Computed values

Crystal	Symmetry	Case	Theory	Remark	Final-state energy for H₂ dissociation onto adjacent sites (r2SCAN) [eV]
YMg₄Ga₂(211) surface	#136	-	r2SCAN	on (211), next to Ga, Mg and Y	-0.70
YFeH₄(100) surface	#63	-	r2SCAN	on (100), next to Fe and Y	0.07
Ba₂CuZn(0001) surface	#194	-	r2SCAN	on (0001), next to Ba and Zn	-0.72
HfZr4N4	I4/m	(001) surface	r2SCAN	on (001), next to Hf and Zr	-1.05
D88 Zr₅Si₃(0001) surface	-	-	r2SCAN	on the ZrSi side of (0001), next to Si and Zr	-1.76
Co₂MnAl(110) surface	#225	-	r2SCAN	on (110), next to Co	-2.16
Hf₅Zr₅Ga₆(100) surface	#38	-	r2SCAN	on the ZrGa side of (100), next to Ga and Zr	-1.93
BaMg₅Cu₂(103) surface	#71	-	r2SCAN	on (103), next to Ba, Cu and Mg	-0.72
LaNiSn₂(010) surface	#63	-	r2SCAN	on (010), next to La and Sn	-0.05
BeSnP2	I-42d	(102) surface	r2SCAN	on (102), next to P and Sn	-1.35
Ca₂In(210) surface	#62	-	r2SCAN	on (210), next to Ca and In	-0.99
Sr₂AlO₄(001) surface	#139	-	r2SCAN	on (001), next to O	-4.91
Ga₂GeTe(110) surface	#122	-	r2SCAN	on (110), next to Ga and Ge	-0.69
palladium sulfite(001) surface	#11	-	r2SCAN	on (001), next to O	-1.77
scheelite-type lanthanum arsenate(001) surface	-	-	r2SCAN	on (001), next to O	-0.89
lithium scandate(001) surface	#141	-	r2SCAN	on (001), next to O and Sc	0.52
Mg2Ag3	I4/mmm	(110) surface	r2SCAN	on (110), next to Ag	0.09
Mg₆CdIn(0001) surface	#187	-	r2SCAN	on the Mg3In side of (0001), nearest to In and Mg	0.19
Zr₄GaN₂(130) surface	#63	-	r2SCAN	on (130), next to Ga and Zr	-1.05
Sr2Nb5O9	P4/mmm	(001) surface	r2SCAN	on the Sr side of (001), next to Nb	-2.07
BaGaAlTe4	P4/nbm	(100) surface	r2SCAN	on (100), next to Al, Ba and Te	1.01
stannite Cu2ZnGeS4	I-42m	(110) surface	r2SCAN	on (110), next to Cu, S and Zn	-0.25
Mn₁₁Sn₈(100) surface	#62	-	r2SCAN	on the Mn side of (100), next to Mn	-0.92
ScZr₃Co₂(111) surface	#227	-	r2SCAN	on the Zr3Co side of (111), nearest to Co and Zr	-1.76
WMn₂B₄(112) surface	#71	-	r2SCAN	on (112), next to B, Mn and W	-0.67
LaMg₃Ag₂(101̄0) surface	#191	-	r2SCAN	on the LaMg side of (10−10), next to La and Mg	-1.71
chalcopyrite BeSiAs₂(102) surface	#122	-	r2SCAN	on (102), next to As and Si	-1.41
Fe₆Ge₂B(101̄0) surface	#189	-	r2SCAN	on (10−10), next to Fe	-1.24
Zr₄BN(101) surface	#74	-	r2SCAN	on (101), next to Zr	-2.75
LiSr2Ga7	P-4m2	(112) surface	r2SCAN	on (112), next to Ga, Li and Sr	-0.81
BeGeP2	I-42d	(110) surface	r2SCAN	on (110), next to Ge and P	-1.42
chromium titanium aluminum carbide(0001) surface	#194	-	r2SCAN	on the Cr side of (0001), next to Cr	-2.19